Calculated properties

Formula, Symmetry, System, Theory, Average outward displacement of the defect's nearest neighbors [Å], Largest host-atom relaxation distance [Å]
monoclinic K2Cr2O7, "C2/c, No. 15", "V_Cr×, 44-atom cell", HSE06, -0.332, 0.903
SrZnSbF, P4/nmm, "neutral Sr vacancy, 32-atom cell", r2SCAN, 0.271, 0.273
trigonal Cd4Hg2Se5Te, "P3m1, No. 156", "V_Te×, 48-atom cell", r2SCAN, -0.316, 0.653
orthorhombic Ta2NbW3, "Cmmm, No. 65", "Ta_Nb×, 36-atom cell", r2SCAN, 0.003, 0.008
tetragonal Ru3IrCu2Al6, "P4mm, No. 99", "V_Ru× (site 3 of 3), 48-atom cell", r2SCAN, -0.003, 0.063
orthorhombic Y3ScO6, "Cmc21, No. 36", "Sc_Y× (6-fold site), 40-atom cell", r2SCAN, -0.114, 0.198
hexagonal Y2Ni3Cu, "P63/mmc, No. 194", "V_Ni×, 36-atom cell", r2SCAN, 0.042, 0.085
monoclinic TaW3SSe7, "Pm, No. 6", "V_Se× (site 1 of 7), 24-atom cell", r2SCAN+rVV10, -0.071, 0.101
monoclinic LuTaO4, "P21/c, No. 14", "V_Lu×, 48-atom cell", HSE06, 0.136, 0.281
trigonal Sr3TiFe2O9, "P-3m1, No. 164", "V_Sr× (site 1 of 2), 45-atom cell", r2SCAN, 0.071, 0.125
triclinic LiMoS2, "P-1, No. 2", "V_S× (site 2 of 4), 32-atom cell", r2SCAN, -0.001, 0.101
Mg14ZnSi, P-6m2, "neutral Mg vacancy (next to 10 Mg, 1 Si and 1 Zn), 32-atom cell", r2SCAN, -0.028, 0.192